Calculated properties

lonsdaleite silicon, (11-20) biaxial strain, ε = -2.4%
functional: HSEsol
calculated min. direct gap: 1.328 eV
expt.: unstrained Si (Fd-3m): smallest direct gap = 3.45 eV (low temperature)

Mg2Sn3O8 in C2/m
functional: HSE06
calculated min. direct gap: 4.448 eV

LiLaO2 in R-3m
functional: sX-LDA
calculated min. direct gap: 5.516 eV

C4 Cl6 in #12
functional: PBEsol+D3(BJ)
calculated min. direct gap: 4.172 eV

Br1 I1 O8 Rb2 in #119, pressure: 2.5 GPa
functional: HSEsol
calculated min. direct gap: 4.607 eV

bromoform (CHBr3) in #173, pressure: 4.5 GPa
functional: HSE06+D3
calculated min. direct gap: 4.802 eV

B3 Ba1 Ca3 Li1 N6 in #166
functional: LAK
calculated min. direct gap: 3.748 eV

PtN2 in Pa-3, +1.6% biaxial strain in the (001) plane, other dimensions held
functional: HISS
calculated min. direct gap: 3.109 eV
directional harmonic mean hole mass ⟨1/mh*⟩⁻¹: 0.278 m0

Bi1 C3 Lu1 N6 in #146, (0001) biaxial strain, ε = +1%
functional: optB88-vdW
calculated min. direct gap: 2.934 eV

Ga4Al2As3Sb3 in P3m1, +3% biaxial strain in the (0001) plane, other dimensions held
functional: HSE06
calculated min. direct gap: 0.151 eV

Ag1 Cs3 K2 Sb2 in #166, (10-10) in-plane biaxial strain of -3.6%, no out-of-plane cell relaxation
functional: HSE06
calculated min. direct gap: 2.074 eV
directional harmonic mean hole mass ⟨1/mh*⟩⁻¹: 1.135 m0
strain-induced change in total energy: 14.09 meV per atom
⟨σ∥⟩ (tension positive): -1.599 GPa

Ca5P8 in C2/m
functional: HSE06
calculated min. direct gap: 1.947 eV
directional harmonic mean hole mass ⟨1/mh*⟩⁻¹: 0.644 m0